At the SOGGA level, tetragonal Ga₂MgNb in P4/mmm, no. 123 (constrained to the MgZrGa₂ lattice) shows a density of states within about 0.2 eV of the Fermi level of 0.579 states/eV per atom and a mean Fermi velocity of 5.128 10⁵ m/s.

According to WC, Sc2HfTe4 in Cmmm (+2% biaxial strain in the (001) plane, other dimensions held) has a density of states within about 0.2 eV of the Fermi level of 0.649 states/eV per atom.